{"formula": "LaNiSc2 (110)", "sg": "#123", "case": "film thickness 11.4 Å", "xc": "r2SCAN", "mean density of states in a window of roughly ±0.2 eV centred on EF [states/eV per atom]": 1.247}
{"formula": "Hf2Se3TaTe3", "sg": "#8", "xc": "TM", "mean density of states in a window of roughly ±0.2 eV centred on EF [states/eV per atom]": 0.388}